1. amorphous SiO2 with 4.1 OH per nm², MoCl5 adsorbed on a full inhibitor layer of 1,3-dimethylimidazol-2-ylidene (bound by IMe + H* → C5H9N2*; 0.7 per nm²), 1.45 nm² cell: transition-state theory on optB88-vdW//r²SCAN+rVV10 (remark: not checked against measurements; one patch of a glass that a learned potential made; the slab has a lower form; with estimated vibrations) molecular desorption activation energy from the local Arrhenius slope at 400 °C 2.13 eV, log10(k_des/s⁻¹) for molecular desorption at 250 °C -2.9, log10(k_des/s⁻¹) for molecular desorption at 400 °C 1.7, log10(k_des/s⁻¹) for molecular desorption at 550 °C 4.6
2. amorphous Si3N4 with surface densities of 4.3 NH2 and 4.3 NH per nm², Mo(CO)6 adsorbed on a full inhibitor layer of trichloro(propyl)silane (bound by Si(nPr)Cl3 + H* → SiC3H7Cl2* + HCl; 2.6 per nm²), A = 1.16 nm² per cell: transition-state theory on r²SCAN+rVV10 (remark: not checked against measurements; one patch of a glass that a learned potential made; the slab has a lower form; with estimated vibrations) molecular desorption activation energy from the local Arrhenius slope at 250 °C 0.49 eV, log10(A_des / s⁻¹) for molecular desorption at 250 °C 16.4, log10(k_des/s⁻¹) for molecular desorption at 150 °C 10.6, log10(k_des/s⁻¹) for molecular desorption at 250 °C 11.7, log10(k_des/s⁻¹) for molecular desorption at 350 °C 12.4